Calculated properties

crystal  case  theory  remark  result
SiO2(101) (α-cristobalite, 4.9 single silanols/nm²)  band of the Mo-O stretch of O bonded to Mo and Si (mixed with the Si-O stretch of O bonded to Mo and Si; one mode per cell) at the reacting site before the step O-MoCl4* + H2S → O-MoCl3(SH)* + HCl (earlier: MoCl5 binds at O-H and loses Cl as HCl), slab model with a cell area of 1.6 nm²  DFT-PBEsol  not checked against measurements  IR intensity per cell with the field normal to the surface 410 km/mol
Ru(0001) (clean)  band of the Zn-C stretch of CH2 bonded to C and Zn (one mode per cell) at the reacting site before the step ZnEt* → Zn* + Et* (earlier: ZnEt2 dissociates at its bond to Et), slab model with a cell area of 1.0 nm²  rev-vdW-DF2  not checked against measurements  IR intensity per cell with the field normal to the surface 3.8 km/mol
Mo(110) (clean)  band of the symmetric Mo-O stretch of O bonded to three Mo (one mode per cell) at the reacting site after the step OMe* → O* + CH3* (earlier: OMe is adsorbed alone), slab model with a cell area of 1.1 nm²  r2SCAN+rVV10  not checked against measurements; the product may have lower forms  IR intensity per cell with the field normal to the surface 4.3 km/mol
bare Ge(001) slab with the (2×1) reconstruction  band of the twist of BH2 bonded to two Ge (one mode per cell) at the reacting site after the step BH3(g) → BH2* + H* (at the two atoms of one dimer (bare Ge and bare Ge)), slab model with a cell area of 2.6 nm²  DFT-PBEsol  not checked against measurements; other bonds also changed, which the equation doesn't show; the product may have lower forms  IR intensity per cell with the field normal to the surface 0.0 km/mol
bare Rh(111)  band of the rock of CH3 bonded to Si (mixed with the antisymmetric Si-C stretch of CH3 bonded to Si; the lower in wavenumber of 2 such; 3 modes per cell) at the reacting site after the step SiMe3(NMe2) → SiMe3* + NMe2*, 1.0 nm² cell  r2SCAN+rVV10  not checked against measurements; the product may have lower forms  IR intensity per cell with the field normal to the surface 0.9 km/mol
Si(111), with one OH on each top Si atom  band of the O-H stretch of weakly hydrogen-bonded OH bonded to Si (mixed with the O-H stretch of OH bonded to Si; one mode per cell) at the reacting site after the step O-H* + SiMe3(NMe2) → O-SiMe3* + HNMe2, 1.2 nm² cell  rev-vdW-DF2  not checked against measurements; an idealized termination; the product may have lower forms  IR intensity per cell with the field normal to the surface 36 km/mol
bare (-111) surface of monoclinic HfO2  band of the Hf-F stretch of F bonded to Hf and Mo (mixed with the Hf-F stretch of F bonded to two Hf; the 3rd highest in wavenumber of 3 such; one mode per cell) at the reacting site after the step MoF6 → MoF5* + F*, slab model with a cell area of 1.3 nm²  rev-vdW-DF2  not checked against measurements; other bonds also changed, which the equation doesn't show; the product may have lower forms; less sure, as it couples to atoms that were held  IR intensity per cell with the field normal to the surface 24 km/mol
hydroxylated α-Al2O3(0001) (15.3 bridging OH/nm²)  band of the O-H stretch of hydrogen-bonded OH bonded to two Al (mixed with the O-H stretch of weakly hydrogen-bonded OH bonded to two Al; one mode per cell) at the reacting site after the step O-H* + SiH2Cl2 → O-SiH2Cl* + HCl, slab model with a cell area of 1.4 nm²  DFT-PBEsol  not checked against measurements; the product may have lower forms; rough, from few k-points  IR intensity per cell summed over both in-plane directions 160 km/mol
AlN(10-10), with one NH2 on each top Al and one H on each top N  band of the torsion of NH2 bonded to Al (mixed with the wag of NH2 bonded to Al; rock of NH2 bonded to Al; one mode per cell) at the reacting site before the step N-H* + HfCl4 → N-HfCl3* + HCl, 0.9 nm² cell  DFT-PBEsol  not checked against measurements; less sure, as it couples to atoms that were held; rough, from few k-points  IR intensity per cell summed over both in-plane directions 330 km/mol
β-Si3N4(0001) with surface densities of 6.0 nm⁻² for NH2 and 6.0 nm⁻² for NH  band of the umbrella of CH3 bonded to C (one mode per cell) at the reacting site after the step N-H* + Si(nPr)(OMe)3 → N-Si(nPr)(OMe)2* + MeOH, slab model with a cell area of 1.5 nm²  DFT-PBEsol  not checked against measurements; the product may have lower forms  IR intensity per cell with the field normal to the surface 2.3 km/mol
bare Ir(111)  band of the skeletal bend at CH bonded to two C and Ru (the lower in wavenumber of 2 such; 3 modes per cell) at the reacting site after the step Ru(EtCp)2 → C14H17Ru* + H* (Ru(EtCp)2 dissociates at a C-H bond of an ethyl's CH3), 1.0 nm² cell  rev-vdW-DF2  not checked against measurements; the product may have lower forms  IR intensity per cell with the field normal to the surface 10 km/mol
amorphous InGaZnO4 with 6.9 OH/nm²  band of the antisymmetric Zn-O stretch of O bonded to Al and two Zn (mixed with the skeletal bend at Al bonded to two Cl and two O; one mode per cell) at the reacting site before the step O-H* + O-AlCl2* → (O)2AlCl* + HCl (earlier: AlCl3 monomer binds at O-H and loses Cl as HCl), slab model with a cell area of 1.2 nm²  DFT-PBEsol  not checked against measurements; one small patch, and a learned potential made the glass; other bonds also changed, which the equation doesn't show  IR intensity per cell with the field normal to the surface 4.1 km/mol
Ag(111) (clean)  band of the rock of CH3 bonded to N (mixed with the antisymmetric N-C stretch of CH3 bonded to N; the 3rd highest in wavenumber of 3 such; one mode per cell) at the reacting site after the step SiMe3(NMe2) → SiMe3* + NMe2*, slab model with a cell area of 1.2 nm²  rev-vdW-DF2  not checked against measurements; the product may have lower forms  IR intensity per cell with the field normal to the surface 0.0 km/mol
bare TiN(100) surface with no adsorbates  band of the antisymmetric Si-C stretch of CH3 bonded to Si (mixed with the rock of CH3 bonded to Si; the lower in wavenumber of 2 such; 2 modes per cell) at the reacting site after the step SiMe3Cl → SiMe3* + Cl*, slab model with a cell area of 1.2 nm²  DFT-PBEsol  not checked against measurements; the product may have lower forms  IR intensity per cell with the field normal to the surface 0.0 km/mol